DFT results

formula	case	method	remark	isotropic ¹³C hyperfine coupling a [MHz]	axial ¹³C hyperfine coupling b (A∥ = a + 2b) [MHz]
cubic diamond (C)	magnesium–arsenic complex (Mg_C–As_C), charge 0, spin 1/2, about C3v symmetry, nucleus: C with 3 C at 1.52 to 1.53 Å and 1 As at 1.83 Å, 1.83 Å from the atom with the most spin, mean of 3 alike	r²SCAN on HSE06 geometries	in a test radical the isotropic part was over 25% off the all-electron value	11.0	2.68
zinc-blende SiC	vacancy–phosphorus complex (V_Si–P_Si), 3C polytype, charge 0, spin 3/2, about Cs symmetry, nucleus: C with 3 Si at 1.83 to 1.84 Å, 3.38 Å from the atom with the most spin, mean of 2 alike	r²SCAN on HSE06 geometries	in a test radical the isotropic part was over 25% off the all-electron value	58.3	19.4